PBEsol gives β-Si3N4 (under an applied pressure of 10 GPa) a volume change of -3.766 %.
PW91 gives Al2Zr4CN in P-3m1 (remark: doubtful: it includes the strain energy of another functional's geometry) a formation energy of -0.94 eV atom⁻¹.
LDA gives CdSiSeTe2 in R3m ((0001) biaxial strain, ε = -2.4%) a strain energy Es of 10.16 meV atom⁻¹ and a mean in-plane stress σ∥ (positive = tensile) of -2.877 GPa.
PBEsol gives cubic perovskite AlYO3 (remark: without LO-TO splitting) a highest phonon wavenumber at q = 0 (without LO–TO splitting) of 795 cm⁻¹.